DFT results

With r2SCAN+rVV10, we obtain for trimethylgallium adsorbed on a full inhibitor layer of (dimethylamino)trimethylsilane (bound by SiMe3(NMe2) → SiC5H14N* + ½ H2; 2.0 per nm²), less one molecule per cell, on clean Mo(110) (1.54 nm² of surface per supercell) (remark: not checked against measurements) an adsorption energy for molecular (undissociated) adsorption, negative if favorable of -1.96 eV.

Calculations on tetraisopropoxohafnium adsorbed on a full inhibitor layer of acetic acid (bound by AcOH → C2H3O2* + ½ H2; 7.4 per nm²) on bare W(110) (1.48 nm² cell) with r2SCAN+rVV10 (remark: not checked against measurements) yield an adsorption energy for molecular (undissociated) adsorption, negative if favorable of -0.90 eV.

With r2SCAN+rVV10, we obtain for WF6 adsorbed on a full inhibitor layer of bis(dimethylamino)dimethylsilane (bound by SiMe2(NMe2)2 → SiC4H12N* + C2H6N*; 1.1 per nm²) on clean TiN(100) (1.78 nm² of surface per supercell) (remark: not checked against measurements) an adsorption energy for molecular (undissociated) adsorption, negative if favorable of -3.47 eV.

With HSE06-D3(BJ)//r2SCAN+rVV10, we obtain for bis(cyclopentadienyl)dimethylhafnium adsorbed on a full inhibitor layer of acetylacetone (enol) (bound by Hacac + OH* → C5H7O2* + H2O; 3.3 per nm²) on amorphous HfO2 with 6.7 OH per nm² (1.19 nm² cell) (remark: not checked against measurements; one patch of a glass that a learned potential made) an adsorption energy for molecular (undissociated) adsorption, negative if favorable of -0.69 eV.

With r2SCAN+rVV10, we obtain for methoxo(methyl)bis(methylcyclopentadienyl)hafnium adsorbed on a full inhibitor layer of trimethoxy(propyl)silane (bound by Si(nPr)(OMe)3 + H* → SiC5H13O2* + CH4O; 2.8 per nm²) on amorphous SiO2 with 4.1 OH per nm² (1.45 nm² cell) (remark: not checked against measurements; one patch of a glass that a learned potential made; the slab has a lower form) an adsorption energy for molecular (undissociated) adsorption, negative if favorable of -0.69 eV.

Calculations on Mo(CO)6 adsorbed on a full inhibitor layer of CF3COOH (bound by CF3COOH + OH* → C2O2F3* + H2O; 3.6 per nm²), less one molecule per cell, on amorphous Al2O3 film surface with an areal OH density of 7.2/nm² (1.11 nm² of surface per supercell) with HSE06-D3(BJ)//r2SCAN+rVV10 (remark: not checked against measurements; one patch of a glass that a learned potential made; the slab has a lower form) yield an adsorption energy for molecular (undissociated) adsorption, negative if favorable of -0.95 eV.

Calculations on trimethoxy(propyl)silane adsorbed on β-Si3N4(0001) with 6.0 OH and 6.0 NH per nm² (1.50 nm² cell) with HSE06-D3(BJ)//r2SCAN+rVV10 (remark: not checked against measurements; the slab has a lower form) yield an adsorption energy for molecular (undissociated) adsorption, negative if favorable of -1.05 eV.

With rev-vdW-DF2//r2SCAN+rVV10, we obtain for H2 adsorbed on a full inhibitor layer of ethanol (bound by EtOH → C2H5O* + ½ H2; 4.7 per nm²) on clean Cu(111) (1.48 nm² of surface per supercell) (remark: r2SCAN+rVV10 missed its lab check on layers' densities and losses) an adsorption energy for molecular (undissociated) adsorption, negative if favorable of -0.04 eV.

With rev-vdW-DF2//r2SCAN+rVV10, we obtain for (cyclopentadienyl)tris(dimethylamido)hafnium adsorbed on a full inhibitor layer of butylamine (bound by BuNH2 → C4H10N* + ½ H2; 2.5 per nm²) on clean Ru(0001) (1.57 nm² of surface per supercell) (remark: not checked against measurements) an adsorption energy for molecular (undissociated) adsorption, negative if favorable of -0.73 eV.

Calculations on HfCl4 adsorbed on amorphous TiO2 with 4.1 OH per nm² (1.46 nm² cell) with rev-vdW-DF2//r2SCAN+rVV10 (remark: not checked against measurements; one patch of a glass that a learned potential made) yield an adsorption energy for molecular (undissociated) adsorption, negative if favorable of -1.74 eV.

With r2SCAN+rVV10, we obtain for HfCl4 adsorbed on a full inhibitor layer of ethanol (bound by EtOH + OH* → C2H5O* + H2O; 5.6 per nm²) on Cu2O(100) with 5.6 bridging OH/nm² (model of native copper oxide) (1.43 nm² of surface per supercell) (remark: not checked against measurements) an adsorption energy for molecular (undissociated) adsorption, negative if favorable of -0.36 eV.

Calculations on Hf(NO3)4 adsorbed on clean C54-TiSi2(001) surface (1.57 nm² of surface per supercell) with rev-vdW-DF2//r2SCAN+rVV10 (remark: not checked against measurements; a lower, reacted state exists; a structure isn't fully relaxed; includes a rearrangement of the surface; its electronic state is in doubt; the slab has a lower form) yield an adsorption energy for molecular (undissociated) adsorption, negative if favorable of -3.59 eV.

Calculations on Mo(CO)6 adsorbed on amorphous Ta2O5 with 4.7 OH per nm² (1.27 nm² cell) with optB88-vdW//r2SCAN+rVV10 (remark: not checked against measurements; one patch of a glass that a learned potential made; the slab has a lower form) yield an adsorption energy for molecular (undissociated) adsorption, negative if favorable of -0.91 eV.